DFT results

DFT (LDA) run on CsGeO6I (space group #149), neutral Li interstitial defect (Li_{i}), 27 atoms/cell finished: total magnetization of the cell = 0.926 Bohr magnetons, largest local magnetic moment (spin contribution) = 0.130 Bohr magnetons
DFT-PBEsol run on Ru5Ir (space group P-62m), (10-10) surface, 4.0 Å film finished: surface energy = 3.59 J/m^2
PET-OMat-S (machine-learned potential) run on Ba6Sn3Al2In intermetallic (space group #8) finished: v_t (polycrystal) = 1.242 km/s, Debye characteristic temperature from elastic data = 116.6 K
hybrid DFT (HSE06) run on Heusler MnFe2Ge, (1 1 0) face, 4.0-Å-thick slab finished: electronic DOS in a window of about ±0.2 eV centered on the Fermi energy = 0.236 states/eV per atom, spin polarization around the Fermi energy = -2.70 %, largest local magnetic moment (spin contribution) = 4.221 Bohr magnetons
DFT (r2SCAN) run on MgPt6Bi intermetallic (space group #123), Ag on the Pt site (AgPt) (next to 4 Mg and 8 Pt), 1/24 substitution finished: length of lattice vector a = 4.012 angstrom, c = 8.150 angstrom, average bond length at the dopant site (12 nearest neighbors) = 2.812 angstrom, relative change in volume per atom = 0.415 %
PET-MAD-S 1.6 (machine-learned potential) run on Nb6Mo5Al intermetallic (space group #71) finished: lowest zone-center optical phonon frequency (negative if imaginary) = 129.6 cm⁻¹
hybrid DFT (HSE06) run on RbH3O2 (space group #9), Se on the O site (SeO) (3-fold site), 1/12 substitution finished: length of lattice vector a = 4.430 angstrom, b = 12.09 angstrom, c = 6.003 angstrom, mean separation between the doped site and its nearest neighbour (NN) = 2.232 angstrom, relative change in volume per atom = 12.62 %
DFT-PBEsol run on V4Pt (space group R-3m), (10-11) surface, 3.5 Å film finished: work function φ = 4.01 eV